DFT results

r²SCAN+rVV10 run on CdGaSbTe (space group I212121) finished: mass per unit volume = 5.69 g cm⁻³, energy relative to competing phases = 77 meV/atom, cohesive energy = 2.70 eV/atom
r²SCAN run on tetragonal La9Rh20Si20 (space group #83), without spin polarization finished: mass per unit volume = 7.36 g cm⁻³, cohesive energy = 5.92 eV/atom, D(EF) = 0.441 per eV per atom
r²SCAN+D4 run on Ho2SeI2 (space group R-3m) finished: mass per unit volume = 7.10 g cm⁻³, energy relative to competing phases = -52 meV/atom, D(EF) = 0.31 per eV per atom
r²SCAN+rVV10 run on tetragonal Cs4SBr2 (space group #141) finished: mass per unit volume = 3.75 g cm⁻³, cohesive energy = 2.96 eV/atom